Computed values

Formula  Symmetry  Case  Theory  Remark  Result
BeHgS2  No. 122  Be-site Ag, 1 in 8  r2SCAN-L  doubtful: it includes the strain energy of another functional's geometry  substitution energy 3.08 eV
strontium platinum silicide (SrPt2Si)  P6222  (11-20) facet, 10.3 Å thick  MS0  doubtful: it includes the strain energy of another functional's geometry  surface energy 1.39 J/m²